{"compound": "Cu₂S", "space_group": "P4₃2₁2, No. 96", "method": "r2SCAN meta-GGA", "single-axis rms displacement u_rms (Cu, 298 K) [Å]": 0.119, "single-axis rms displacement u_rms (S, 298 K) [Å]": 0.099}
{"compound": "LaCr2Al20", "space_group": "Fd-3m", "method": "r2SCAN meta-GGA", "single-axis rms displacement u_rms (La, 298 K) [Å]": 0.070, "single-axis rms displacement u_rms (Cr, 298 K) [Å]": 0.067, "single-axis rms displacement u_rms (Al, 298 K) [Å]": 0.095}
{"compound": "GeRuS", "space_group": "Pmn21", "method": "r2SCAN meta-GGA", "single-axis rms displacement u_rms (Ge, 298 K) [Å]": 0.065, "single-axis rms displacement u_rms (Ru, 298 K) [Å]": 0.053, "single-axis rms displacement u_rms (S, 298 K) [Å]": 0.061}
{"compound": "CuSnIrS₄", "space_group": "Imma, No. 74", "method": "r2SCAN meta-GGA", "single-axis rms displacement u_rms (Cu, 298 K) [Å]": 0.111, "single-axis rms displacement u_rms (Sn, 298 K) [Å]": 0.077, "single-axis rms displacement u_rms (Ir, 298 K) [Å]": 0.060, "single-axis rms displacement u_rms (S, 298 K) [Å]": 0.073}
{"compound": "Hf₂ZrGeO₈", "space_group": "I4̄2m, No. 121", "method": "r2SCAN meta-GGA", "single-axis rms displacement u_rms (Hf, 298 K) [Å]": 0.067, "single-axis rms displacement u_rms (Zr, 298 K) [Å]": 0.063, "single-axis rms displacement u_rms (Ge, 298 K) [Å]": 0.063, "single-axis rms displacement u_rms (O, 298 K) [Å]": 0.081}
{"compound": "Ca₃Ni₇B₂", "space_group": "R3̄m, No. 166", "method": "r2SCAN meta-GGA", "single-axis rms displacement u_rms (Ca, 298 K) [Å]": 0.088, "single-axis rms displacement u_rms (Ni, 298 K) [Å]": 0.074, "single-axis rms displacement u_rms (B, 298 K) [Å]": 0.079}
{"compound": "K₂IBr", "space_group": "R3̄m, No. 166", "method": "r2SCAN+rVV10", "single-axis rms displacement u_rms (K, 298 K) [Å]": 0.172, "single-axis rms displacement u_rms (I, 298 K) [Å]": 0.169, "single-axis rms displacement u_rms (Br, 298 K) [Å]": 0.168}
{"compound": "BaNi₂(AsO₄)₂", "space_group": "R3̄, No. 148", "method": "r2SCAN+U", "single-axis rms displacement u_rms (Ba, 298 K) [Å]": 0.105, "single-axis rms displacement u_rms (Ni, 298 K) [Å]": 0.073, "single-axis rms displacement u_rms (As, 298 K) [Å]": 0.068, "single-axis rms displacement u_rms (O, 298 K) [Å]": 0.090}